DFT results

Formula, Space group, Theory, Result
Mg2Hf2(CN2)3N2, #166, r²SCAN, "density-of-states mass of the electrons 2.13 mₑ; density-of-states mass of the holes 2.71 mₑ; electrons' least distance to the next band, among the states near their edge 0.78 eV; electron mass in the lightest direction 0.63 mₑ; distance from the electrons' edge to the other spin's 0.00 eV; electrons' distance to the next band at their edge 0.99 eV"
gallium aluminum oxide GaAlO3, #33, r²SCAN, "density-of-states mass of the electrons 0.35 mₑ; density-of-states mass of the holes 13.02 mₑ; electrons' least distance to the next band, among the states near their edge 1.64 eV; electron mass in the lightest direction 0.35 mₑ; electron mass in the heaviest direction 0.37 mₑ; distance from the electrons' edge to the other spin's 0.00 eV"
SiP2O7, #176, "a calculation of effective masses (r2SCAN on HSE06's structure, without spin-orbit coupling)", "density-of-states mass of the electrons 0.53 mₑ; density-of-states mass of the holes 6.01 mₑ; mean hole mass 2.84 mₑ; electrons' least distance to the next band, among the states near their edge 1.01 eV; electron mass in the lightest direction 0.45 mₑ; electron mass in the heaviest direction 0.58 mₑ"
scandium indium sulfide ScInS2, #166, "r2SCAN+rVV10, without spin-orbit coupling, at 300 K", density-of-states mass of the electrons 1.90 mₑ; density-of-states mass of the holes 0.39 mₑ
Zr3GeO8, I-42m, "a calculation of effective masses (r2SCAN on HSE06's structure, without spin-orbit coupling)", "density-of-states mass of the electrons 2.72 mₑ; density-of-states mass of the holes 4.14 mₑ; mean hole mass 2.62 mₑ; electrons' least distance to the next band, among the states near their edge 0.00 eV; electron mass in the lightest direction 1.13 mₑ; electron mass in the heaviest direction 3.85 mₑ"
Sr2TeF2, I4/mmm, r²SCAN, "density-of-states mass of the electrons 1.65 mₑ; density-of-states mass of the holes 5.23 mₑ; electrons' least distance to the next band, among the states near their edge 0.58 eV; electron mass in the lightest direction 0.87 mₑ; electron mass in the heaviest direction 3.25 mₑ; distance from the electrons' edge to the other spin's 0.00 eV"
K6NaMg7H8F13, #25, "r2SCAN, without spin-orbit coupling, at 300 K", density-of-states mass of the electrons 0.87 mₑ; density-of-states mass of the holes 1.20 mₑ
bismuth cobalt manganese oxide Bi2CoMnO6, #15, r2SCAN+U, "density-of-states mass of the electrons 0.66 mₑ; density-of-states mass of the holes 3.84 mₑ; electrons' least distance to the next band, among the states near their edge 0.54 eV; electron mass in the lightest direction 0.61 mₑ; electron mass in the heaviest direction 0.68 mₑ; distance from the electrons' edge to the other spin's 1.14 eV"
NaAgGaAlO4, P3m1, r2SCAN+rVV10, "density-of-states mass of the electrons 0.58 mₑ; density-of-states mass of the holes 18.18 mₑ; electrons' least distance to the next band, among the states near their edge 2.11 eV; electron mass in the lightest direction 0.49 mₑ; electron mass in the heaviest direction 0.68 mₑ; distance from the electrons' edge to the other spin's 0.00 eV"
PtAsP, #198, "r2SCAN+rVV10, without spin-orbit coupling, at 300 K", density-of-states mass of the electrons 0.67 mₑ; density-of-states mass of the holes 1.32 mₑ
Ba3Sn3Si2O13, #189, r²SCAN, "density-of-states mass of the electrons 0.37 mₑ; density-of-states mass of the holes 7.66 mₑ; electrons' least distance to the next band, among the states near their edge 2.03 eV; electron mass in the lightest direction 0.34 mₑ; electron mass in the heaviest direction 0.40 mₑ; distance from the electrons' edge to the other spin's 0.00 eV"
ZnV4S8, F-43m, r²SCAN, "density-of-states mass of the electrons 0.72 mₑ; density-of-states mass of the holes 12.02 mₑ; electrons' least distance to the next band, among the states near their edge 0.00 eV; electron mass in the lightest direction 0.77 mₑ; electron mass in the heaviest direction 0.77 mₑ; distance from the electrons' edge to the other spin's 0.19 eV"